Simulation summary

RPBE on PBEsol geometries predicts that the 1/2⟨111⟩ screw dislocation in Mo [Im-3m] (1/2⟨111⟩ dislocation, line direction ξ = ⟨111⟩, dipole supercell with cores 24 Å apart) (remark: not checked against measurements) has a dislocation energy per unit length, including core and elastic contributions of 1.146 eV/Å.

DFT-HSE06 predicts that P21/c Hf0.5Zr0.5O2 co-doped with 3.12% Al on the cation sublattice and 1.56% F on the anion sublattice (fully relaxed, single Zr16Hf15AlO63F SQS) (remark: not checked against measurements) has a shortest edge length of the pseudo-cubic unit cell of 5.132 angstrom, a median of the three pseudocubic lattice parameters of 5.168 angstrom and a maximum pseudocubic lattice parameter of 5.321 angstrom.

r2SCAN on r2SCAN+rVV10 geometries predicts that a surface N atom (bonded to H and 3 Ga; donating an H bond to F; 1.6 Å below the surface's top heavy atom; one of 6 alike) of GaN(10-10), with one F on each top Ga and one H on each top N has a ground-state Bader charge of N of -1.52 e and a Bader charge of N with the core hole (hole charge included) of -1.34 e.

detailed balance with unit sticking on rev-vdW-DF2 predicts that AlCl2F on Al/Ni-terminated NiAl(110) (remark: this method missed its lab check on binding energies) has a desorption rate constant at 200 °C, log10(k/s⁻¹) of -1.2, a desorption rate constant at 300 °C, log10(k/s⁻¹) of 1.9 and a desorption rate constant at 400 °C, log10(k/s⁻¹) of 4.1.

LAK + Boltzmann transport with a constant mean free path predicts that Y2Ir3Si5 [Ibam] (crystal structure from r2SCAN, cell edges c, a, b in order of increasing length) (remark: the same calculation in r2SCAN missed its lab check) has an ordinary RH (B ∥ a, B → 0, 295 K) of 4.35 ×10⁻¹⁰ m³/C, an ordinary Hall coefficient R0 at 295 K in a weak field parallel to b (negative for electron-like carriers) of -2.92 ×10⁻¹⁰ m³/C, a RH (ordinary, B → 0, B ∥ c, T = 295 K, negative if electron-like) of 3.06 ×10⁻¹⁰ m³/C and an ordinary ⟨RH⟩ (295 K, B → 0, orientation average) of 1.50 ×10⁻¹⁰ m³/C.

DFT-HSE06 gives N_{i} in sapphire (Al2O3) (charge +1, spin 1, about C1 symmetry, nucleus: N with 1 O at 1.26 Å and 2 Al at 1.90 to 2.15 Å, part of the defect and with the most spin) (remark: a lower, rearranged state exists; the ground state is unsure) a ¹⁴N A-tensor eigenvalue of smallest magnitude of -15.9 MHz, an intermediate-magnitude principal value of the ¹⁴N hyperfine tensor of 27.3 MHz, a largest-magnitude principal component of the nitrogen-14 hyperfine interaction of 47.3 MHz and a core-polarization contribution to the ¹⁴N isotropic hyperfine coupling constant of -33.7 MHz.

HSE06-D3(BJ)//r2SCAN+rVV10 gives the etch step (*Si)GeBr3 + Br(g) → *Si• + GeBr4(g) (Br• breaking the last Ge-Si back bond, from the Ge side) on Si(111) whose top-layer Si atoms each carry one H (periodic surface cell, 1.15 nm² in area) (remark: this method missed its lab check on barriers; a barrierless path may exist; semilocal DFT tends to lower or remove radicals' barriers; the saddle covers only a later part of the step; without the halogen atom's spin-orbit coupling) a transition-state energy relative to the separated reactants of 0.09 eV.

DD-r2SCAN predicts that O_{i} in bixbyite In2O3 (net spin moment: 1 μB for charge +1, 0 μB for charge 0) has a donor level (+/0) above Ev of 1.46 eV and a donor level (+/0) below Ec of 2.06 eV.

DFT-HSE06 gives the Ti_Hf substitution in the TiN(001)/amorphous HfO2/TiN(001) sandwich (site coordinated to 1 N and 5 O, 2.1 Å from the electrode's surface plane at interface 1, 8.6×10¹³ cm⁻²) (remark: one site in one model; only its sign was checked against measurements) a change in the barrier to electrons at the gate electrode (positive when the effective work function goes up) of 0.25 eV.

HSE06 on r2SCAN geometries predicts that a Ga atom (bonded to 5 O; 2.60 Å from the defect) at interstitial H (charge -1; as a hydroxyl; nearest metals Ga at 2.5 Å, Ga at 2.6 Å, Zn at 2.7 Å, Zn at 2.7 Å and Zn at 3.0 Å) in amorphous 2:1:2 indium-gallium-zinc oxide (remark: such values missed their lab check; a learned potential made the glass; it may ionize in a larger cell; metals trap two of the electrons, and in HSE06 such forms are almost never as stable as charge +1; includes a lasting rearrangement of the glass) has a ⁷¹Ga quadrupole coupling constant (C_Q) of -23.0 MHz.

ωB97X-D3(BJ) predicts that gaseous Ga(SMe)3⁺ (doublet, cation of: tris(methanethiolato)gallium) has a zero-point energy correction of 3.202 eV.

RPBE predicts that Si substituting for Ti at the asymmetric 82° grain boundary (-1 3 -2)/(-1 0 1) in C54 TiSi2 (lowest arrangement found, 9.93 antisite atoms per nm², with a the shortest axis and c the longest) (remark: not checked against measurements; a lower structure may exist) has a mean energy change per antisite atom on segregation from a substitutional site in bulk TiSi2 (negative if bound) of -1.73 eV.

DFT-r2SCAN predicts that ordinary oxygen site in the vicinity of the interface of amorphous Al2O3 on amorphous InGaZn4O7 (1.9 Å into the amorphous Al2O3 from interface 1, total charge +1, reaction: O-H → H on another O, sought towards the channel's middle) (remark: one path at one site in one model; the products have a lower arrangement; not checked against measurements) has an activation energy for the reverse reaction, Ea,r of 0.68 eV and a reaction energy of 0.89 eV.

HSE06 on r2SCAN+rVV10 geometries predicts that Al-doped orthorhombic Pbcn HfO2 with 6.25% of cation sites doped and charge-compensating O vacancies on 1.56% of O sites (coherent with the (001) plane of the polar phase at -1% biaxial strain, in its own most stable orientation, one SQS supercell (Hf30Al2O63)) (remark: not checked against measurements) has a highest occupied state relative to that of the polar Pca2_1 film (anion alignment) of -0.30 eV and a conduction band minimum relative to that of the polar Pca21 film (aligned at the anions) of -0.18 eV.

a mean-field microkinetic model on RPBE//rev-vdW-DF2 (worse than guessing on published processes) gives Rh thermal ALD on Rh(211) with Rh(acac)(CO)2 as the precursor and O2 as the co-reactant (doses: 10 Pa for 2 s then 100 Pa for 10 s, with 5 s purges, acac: acetylacetonate) (remark: this model missed its lab check; every site acts as a step edge in the model; the precursor already loosens a ligand as it lands; the model has no sink for the precursor's carbon, so any that stays limits growth; saturation is unsure, as dense layers rebuild the surface; self-limited growth; the outcome rests on a by-product's vapour pressure, which is very unsure) a net growth per cycle of rhodium at a deposition temperature of 400 °C of 3.5 atoms/nm².

rev-vdW-DF2 predicts that *CH3CH2CH2N(CH3)CH3 → *CH3CHCH2N(CH3)CH3 + *H on theta-CuAl2(001) (Al-terminated) (remark: this method missed its lab check) has a forward activation barrier from the adsorbed reactant of 1.27 eV and an apparent activation barrier, referenced to the gas-phase reactant of 0.22 eV.